First-principles data

SnHgNa2Se4 (100) surface (space group I-4), 16.8 Å thick by DFT-HSE06 -> calculated smallest direct gap 2.195 eV